First-principles data

LAK on r2SCAN geometries gives a Zn atom (bonded to 4 O; 1.90 Å from the defect) at an O vacancy holding one H (charge +1; as H on metal; the missing O was bonded to 1 In and 2 Zn; nearest metals Zn at 1.9 Å, In at 1.9 Å, Zn at 1.9 Å, Ga at 3.5 Å and Ga at 3.7 Å) in amorphous In-Ga-Zn oxide (In:Ga:Zn = 1:2:1) (remark: such values missed their lab check; a learned potential made the glass; includes a lasting rearrangement of the glass) a ⁶⁷Zn quadrupole coupling C_Q (eQV_zz/h) of -26.7 MHz.
HSE06 hybrid DFT gives Mg on Hf's site near the interface of monoclinic HfO2(001) on amorphous SiO2 (1.2 Å into monoclinic HfO$_{2}$ from interface 2, site bonded to 7 O) (remark: one site in one model; a metastable level; involves a charge at which the stack's own anions bond to each other; this method missed its lab check; includes rebonding) an ε$_{vert}$(+2→+1) − E$_{VBM}$(monoclinic HfO$_{2}$) of 5.44 eV, a Franck-Condon relaxation energy in charge state +1 after the vertical transition from +2 of 3.83 eV and a mass-weighted distortion ΔQ (+2/+1) of 8.6 amu^½ Å.
RPBE on r2SCAN geometries gives Ta diffusion via vacancies in hexagonal tungsten carbide (#187) (substitutional on the W site, paired with V_W) (remark: not checked against measurements; activation energies built on it missed their lab check) an activation energy for migration within the (001) plane of 3.85 eV, an E$_{m}$ (3D), upper bound of 3.93 eV and a maximum saddle-point energy of the dopant-moving jumps, with the lowest dopant–vacancy pair as zero of 3.08 eV.
PBEsol ΔSCF on r2SCAN+rVV10 geometries predicts that a C atom (bonded to 2 H, C and Al, and to Ti of the surface) of intact adsorbed AlEt3 on bare (101) surface of anatase TiO$_{2}$ (surface coverage 0.86 nm⁻²) (remark: not checked against measurements; at best metastable, as a reacted form is lower) has a C 1s binding energy shift relative to C bonded to 2 H, C and Al in gas-phase triethylaluminum of -0.63 eV.
r2SCAN meta-GGA gives a Sr-for-B substitution in cubic boron arsenide a nearest-neighbour distance d$_{NN}$ of Sr (neighbour: As), charge +1 of 2.51 Å, an off-center distance of the Sr dopant, charge state +1 of 0.94 Å, a nearest-neighbour distance d$_{NN}$ of Sr (neighbour: As), charge 0 of 2.53 Å, an off-center distance of the Sr dopant, charge state 0 of 0.94 Å, a nearest-neighbour distance d$_{NN}$ of Sr (neighbour: As), charge -1 of 2.60 Å and an off-center distance of the Sr dopant, charge state -1 of 0.94 Å.
rev-vdW-DF2 predicts that the reaction Ru(cyclo[C(CHCH3)CHCHCHCH])* → Ru* + cyclo[C(CHCH3)CHCHCHCH]* on Ru/Si-terminated CsCl-type RuSi(110) precovered with 12.3 Si per nm² (simulation cell of 0.97 nm² in the surface plane) (remark: the surface itself rearranges) has a breaking Ru-C bond distance at the TS of 2.92 Å, an imaginary frequency of the transition state (magnitude, rigid slab) of 67 1/cm, a Q$_{ads}$^TS (Bader, net) of -1.41 e and a ZPE correction to E$_{a}$,fwd of -0.06 eV.
B3LYP-D4/C-PCM gives TS2 for the aqueous acid hydrolysis of the Si-N bond in the SiF$_{3}$-N(SiH$_{3}$)$_{2}$ silicon nitride cluster by H$_{3}$O⁺ (4 further explicit waters, etchant at 1 mol/L, associative path; at this point: 2 H transfers) a Si-N bond distance (bond to the leaving group) of 1.800 Å and a magnitude of the imaginary frequency ν‡ of 985 1/cm.
HSE06 on r2SCAN+rVV10 geometries gives wurtzite GaN with Li on 4.17% of the cation sites and Ti on 8.33% of the cation sites (stress-free, one quasi-random Ga42Ti4Li2N48 cell) (remark: this method missed its lab check) a calculated energy gap (counting any defect levels) of 2.96 eV.